First-principles data

| Compound | Symmetry | System | Method | Remark | Result |
|---|---|---|---|---|---|
| wurtzite aluminum nitride | - | lithium-for-aluminum substitution adjacent to a nitrogen monovacancy, charge 0, spin 1/2, about Cs symmetry, nucleus: N with 4 Al at 1.84 to 1.93 Å, 3.14 Å from the atom with the most spin, mean of 2 alike | r²SCAN on HSE06 geometries | in a test radical the isotropic part was over 25% off the all-electron value | ¹⁴N isotropic hyperfine coupling constant 5.99 MHz; nitrogen-14 anisotropic hyperfine parameter (A∥ − a)/2 1.55 MHz |
| wurtzite gallium(III) nitride | P6$_{3}$mc | arsenic-for-nitrogen substitution adjacent to a hydrogen interstitial defect, charge 0, spin 1/2, about Cs symmetry, nucleus: N with 4 Ga at 1.93 to 1.95 Å, 4.75 Å from the atom with the most spin, mean of 2 alike | PBEsol on HSE06 geometries | this charge is never the stable one | ¹⁴N isotropic hyperfine coupling constant 8.27 MHz; nitrogen-14 anisotropic hyperfine parameter (A∥ − a)/2 0.47 MHz; e²Qq/h (¹⁴N) -0.35 MHz; ∫(ρ↑ − ρ↓) dV over the atom's Voronoi cell 0.012 electrons |